Simulation summary

PET-OMat-S (machine-learned potential) gives Mo2 N3 Ti1 (P$\bar{3}$m1) a lowest optical phonon at the zone centre (negative if imaginary) of 92.66 cm⁻¹. PBEsol predicts that RuCoNiSi6 (I4mm) has a volume of 13.4 Å³ per atom. PBE predicts that Co1 F4 Li1 (P2$_1$/c) (+1% strain applied along the [010] axis) has a net moment of 0.00 μB per atom. PBE predicts that Co1 Pd1 Rh1 Sn1 (F$\bar{4}$3m) (at p = 15 GPa) has a density of states within about 0.2 eV of the Fermi level of 1.090 states/eV per atom, a mean Fermi velocity of 2.333 10⁵ m/s, a spin polarisation near the Fermi level of -55.52 % and a largest spin moment on one atom of 1.637 μB. PET-OMat-S (machine-learned potential) predicts that As1 In1 N1 Sb1 (P3m1) has a lowest optical phonon at the zone centre (negative if imaginary) of 57.63 cm⁻¹. PBEsol gives Al4 Pt1 Rh1 (P4/mmm) (+4.5% strain applied along the [100] axis) a calculated band gap of 0.00 eV. PBE predicts that Al2 Sc1 (Fd$\bar{3}$m) (constrained to the ScCo$_2$ lattice) has a mean distance to the nearest neighbour of 2.576 Å and a mean distance from the Al site to its 6 nearest neighbours of 2.436 Å. GFN1-xTB (tight binding) predicts that In2PAs (P-4m2) has a bulk modulus of 60 GPa. BLYP predicts that Li2 O2 Pt1 (Immm) (constrained to the Li$_2$NiO$_2$ lattice) has a calculated smallest direct gap of 1.819 eV. MACE-MPA-0 (machine-learned potential) gives Ge2 N3 Na1 (Cmc2$_1$) (-1.5% strain applied along the [010] axis) a volume of 12.5 Å³ per atom. MACE-MPA-0 (machine-learned potential) predicts that Sr2BiNbO6 (P4/mmm) (remark: without LO-TO splitting) has a top optical phonon of 681 cm⁻¹. PBE predicts that Al4 O5 (Cmcm) has a calculated smallest direct gap of 1.185 eV.